Formula & Space group & System & measured & Functional & Result \\
\hline
GaNaCs2Br6 & Fm-3m, #225 & - & - & PET-MAD-S 1.6+D3(BJ) (machine-learned potential) & Voigt–Reuss–Hill shear modulus 13.00 GPa; modulus of elasticity (Hill average) 32.40 GPa; C11 40.11 GPa; C12 11.86 GPa; C44 12.30 GPa; Poisson's ratio from the Hill-averaged bulk and shear moduli 0.246 \\
4H-GeC & - & ε_[0001] = -1.5%, uniaxial & - & r2SCAN+D3(BJ)-ATM & calculated bandgap energy 2.4 eV \\
Co5Y & P6/mmm, #191 & uniaxial [11-20] strain of +1.5%, laterally clamped & unstrained Co5Y (P6/mmm): saturation moment per atom 1.35 μB & DFT-PBEsol & net spin moment 1.2 μB per atom \\
CdNaF3 & R3c, #161 & ε_[11-20] = +2%, uniaxial & - & DFT-HSE06 & calculated bandgap energy 5.5 eV \\
Al4CuCo2 & R-3m, #166 & - & - & DFT-r2SCAN & DOS within ~0.2 eV of EF 0.307 states/eV per atom \\
AuMo2 & I4/mmm, #139 & under 15 GPa & - & DFT-r2SCAN & atomic volume 15 Å³ per atom \\
CdBe4S3Te2 & Imm2 & - & - & PET-OMAD-S (machine-learned potential) & atomic volume 19 Å³ per atom \\
Mn2P2O7 & P21/c, #14 & - & - & PBEsol+U & net spin moment 0.9 μB per atom \\
CdMg2S2Te & Cmc21, #36 & (001)-plane biaxial strain: +1.5% & - & DFT-HSE06 & longest Te–X distance (X = first-shell neighbor) 2.847 Å; lattice strain Δd/d0 of the (001) planes -1.301 % \\
Sc2LiNaS4 & P3m1, #156 & (0001)-plane biaxial strain: -1.5% & - & DFT-PBEsol & atomic volume 18 Å³ per atom \\
PtNiHf6 & Pm-3, #200 & - & - & DFT-PBEsol & formation energy per atom -0.3 eV/atom \\
MnBa2N3 & P-1, #2 & - & - & DFT-HSE06 & calculated minimum direct energy gap 1.529 eV; maximum atom-resolved spin moment 1.587 μ_B \\
CF3I & Cmce, #64 & - & - & HISS & calculated bandgap energy 5.2 eV \\
AlPtSr2 & R3m, #160 & (0001)-plane biaxial strain: +2.4% & - & DFT-PBEsol & DOS within ~0.2 eV of EF 0.823 states/eV per atom; average vF 4.156 10⁵ m/s; average in-plane normal stress (+ tensile, − compressive) 1.603 GPa \\
Zr2Al3 & Fdd2 & -2% biaxial strain in the (001) plane & - & DFT (LDA) & DOS within ~0.2 eV of EF 0.570 states/eV per atom \\
C5H7N3O3 & P21/c & at 4 GPa & - & DD-RSH-CAM & calculated bandgap energy 4.4 eV \\